According to transition-state theory on r2SCAN+rVV10, the reaction Si-H + H2 → Si-H + H2 of one molecule with one Si-H bond in Si$_{52}$N$_{56}$H$_{16}$ model of Si-rich a-SiN:H with 13% hydrogen content (at one 1.48 Å bond picked for a low product, with the attacked Si bonded to 2 H and 2 N, and the leaving H to 1 Si) (remark: not checked against measurements; the glass is a bond-switching model; other bonds change too; may be several orders of magnitude too high; no tunnelling or back reaction) has an intrinsic rate constant at 25 °C with the molecule in place at the bond (log10 of the value in s⁻¹) of -30.3 and a log₁₀ of the pseudo-first-order rate constant per bond in s⁻¹, in equilibrium with gas at 1 bar and 25 °C of -36.0.
According to HSE06 ΔSCF on r2SCAN+rVV10 geometries, a C atom (in C4H10O2Sb; bonded to 3 H and C; one of 2 alike) of the adsorbed product of the step O-H* + Sb(OEt)3 → O-Sb(OEt)2* + EtOH on surface-hydroxylated (0001) α-Al$_2$O$_3$ (areal density of bridging OH = 15.3 nm⁻²) (coverage 0.73 per nm²) (remark: not checked against measurements; the product may have lower forms; less sure, as electrons probably drifted into a level that the hole pulls down) has a core-level C 1s binding-energy shift (relative to C bonded to 3 H and C in gaseous Sb(OEt)3) of -1.16 eV.
According to PBE0-D3(BJ)/SMD//B3LYP-D4, aqueous Hf–N bond cleavage by H2O in Hf(OH)$_3$-NHHf(OH)$_3$ (oxidized Hf nitride surface cluster) (3 further explicit waters, in pure water, hydrolysis) (remark: this method missed its lab check; the change with temperature is unreliable; the metal has fewer neighbors than in many solids, so may react far more easily than its film; the metal may hold too few waters; ωB97M-V's barriers on metals are below measured ones; forms with a further bridge, which can be much lower, were left out) has a lg(k/s⁻¹) per bond from Eyring theory in pure H2O at 80 °C of 3.4 and a lg(k/s⁻¹) per bond from Eyring theory in pure H2O at 160 °C of 4.9.
According to r2SCAN+rVV10, the reaction Sc* + 3 F* + 2 SiI4(g) → Sc vacancy + ScFI2(g) + 2 SiFI3(g) at a top Sc atom (originally bonded to 5 F) on ScF3(100) at its fivefold site (1.62 nm² cell) (remark: this method missed its lab check on which materials etch; includes a rearrangement of the surface; the vacancy's form may be peculiar to r2SCAN+rVV10) has an overall reaction energy per atom removed of 4.64 eV.
At the rev-vdW-DF2 level, atomic B on the W(110) surface (1.8 B atoms/nm², most stable site) shows a largest atomic displacement in the host lattice of 0.12 angstrom and a deformation energy E$_{def}$ of the host lattice of 0.24 eV.
According to PBEsol on HSE06 geometries, an O vacancy (charge +1; spin moment 1 μB; 3.5 Å into the amorphous La2O3 from the interface; nearest its centre are O at 2.4 Å, La at 2.5 Å and La at 2.5 Å) in a stack of all-amorphous La$_2$O$_3$-on-HfO$_2$ stack (remark: atoms' shifts narrowly missed their lab check; one small model of the interface) has a defect-induced initial-state O 1s core-level shift for one atom 4.3 Å from the defect center of 0.12 eV.
At the DFT-PBEsol level, a single adatom of Co at a step of type A (square microfacet) on Mg(0001) (remark: the adatom is metastable, as it's lower once it enters or rearranges the surface) shows an E(step foot) − E(terrace) of -1.068 eV.
According to DFT (r2SCAN), an interstitial C atom close to the interface between SiO$_2$ and 4H-SiC(1-100) (5.1 Å into the amorphous SiO2 from interface 2, bonded to 1 O + 1 Si at charge +2, bonded to 1 O + 2 Si at charge -2, Fermi level at the VBM of 4H-SiC, against graphite) (remark: one site in one model; not checked against measurements) has an E$_f$ (q = +1) of 3.24 eV.
According to DD-PBE0 on HSE06 geometries, the ($\mathrm{Sc_{Hf}}$–$\mathrm{La_{Hf}}$) defect complex in monoclinic hafnium(IV) oxide (charge -1, spin 1/2, about C1 symmetry, nucleus: Hf with 7 O at 2.01 to 2.32 Å, 2.07 Å from the atom with the most spin) (remark: this charge is never the stable one) has a ∫(ρ↑ − ρ↓) dV over the atom's Voronoi cell of -0.015 electrons.
At the RPBE//rev-vdW-DF2 level, the reaction Rh(C2H4)2(acac)* + O* → Rh(CH3C(O)CHC(CH2)O)(C2H4)2* + OH* on Rh(111) precovered with 7.6 O per nm² (1.57 nm² cell, acac: acetylacetonate) (remark: the layer has a lower arrangement that the search missed; the layer rearranges into a higher form than its reference, and a lower one may exist; the search may have missed a lower arrangement of the layer) shows an energy barrier measured from the isolated adsorbed reactants of 2.43 eV.
According to binary-encounter-Bethe (BEB) theory on Hartree-Fock orbitals with an ωB97M-V threshold, gaseous BEt2 (name: diethylboron) (remark: this method missed its lab check) has a maximum total ionisation cross section by electron impact of 13.4 Å².
According to hybrid DFT (HSE06), Cd on Ge's site in diamond-cubic Ge (Fd-3m) (at the measured lattice, charge -1, spin 1/2, about Cs symmetry, nucleus: Ge with 4 Ge at 2.43 to 2.46 Å, 6.28 Å from the atom with the most spin) (remark: probably depends on the cell's size; sensitive to the k-mesh; the isotropic part lacks core polarization) has an isotropic hyperfine coupling A$_{iso}$ of the ⁷³Ge nucleus of -1.81 MHz and a ⁷³Ge axial hyperfine parameter b (defined by A∥ = a + 2b) of -1.01 MHz.